DFT results

crystal  space group  functional  remark  ΔE_mix vs. I4/mmm PtZn8 and I4/mmm PtCo8 [meV/atom]
Co3PtZn5  Imm2, #44  PBEsol  doubtful  15.39
PtZn4Co4  Cm  r²SCAN  doubtful: it includes the strain energy of another functional's geometry  55.66